Formula, Symmetry, Case, Theory, Remark, Result
LaPd4Ga, Cmmm, -, DFT (LDA), -, N(E) within ~0.2 eV of EF 0.307 states/eV per atom
InAl2GaN3As, "Pm, monoclinic", -, r²SCAN+D3(BJ), -, N(E) within ~0.2 eV of EF 0.043 states/eV per atom
Zr2IrRu3, "R-3m, rhombohedral", +0.75% equibiaxial strain in (0001), SCAN, "doubtful: the average over energy may be far from the value at the Fermi level itself, and can even change the other way", N(E) within ~0.2 eV of EF 1.091 states/eV per atom
Ta3B4, "Immm, orthorhombic", -, DFT-PBEsol, -, N(E) within ~0.2 eV of EF 0.261 states/eV per atom
CoMoIrRh, "Pmmm, orthorhombic", -, OFR2, -, N(E) within ~0.2 eV of EF 1.002 states/eV per atom; average electron speed at the Fermi level 3.144 10⁵ m/s
YInI, P-3m1, -, DFT (r2SCAN), -, N(E) within ~0.2 eV of EF 0.109 states/eV per atom
FeRhPt, "I4mm, tetragonal", +3.6% shear deformation between [001] and [100], r²SCAN+SOC, not the ground state, N(E) within ~0.2 eV of EF 0.949 states/eV per atom; maximum local spin moment 3.233 Bohr magnetons; largest single-atom μ_orb (magnitude) 0.055 Bohr magnetons
In2B2N3As, "P3m1, trigonal", -, OFR2, -, N(E) within ~0.2 eV of EF 0.199 states/eV per atom
CaIr2Ga2, P4/mbm, -, rMS-RPBEl, -, N(E) within ~0.2 eV of EF 0.276 states/eV per atom
TiCoNi2Ge2, "P4mm, tetragonal", -, DFT (r2SCAN), -, N(E) within ~0.2 eV of EF 0.455 states/eV per atom; spin polarization near EF -8.81 %; maximum local spin moment 1.774 Bohr magnetons
V6SnPb, "Pm-3, cubic", -, DFT (r2SCAN), "doubtful: the cells may be in different spin or electronic states, so their differences needn't come from the stated change", N(E) within ~0.2 eV of EF 1.389 states/eV per atom; GH 22.91 GPa; Young's modulus E in the Hill approximation 65.80 GPa; c11 273.9 GPa; c12 119.5 GPa; c44 6.87 GPa
BaZrN2, "R-3m, rhombohedral", -, TM, "doubtful: the average over energy may be far from the value at the Fermi level itself, and can even change the other way", N(E) within ~0.2 eV of EF 0.170 states/eV per atom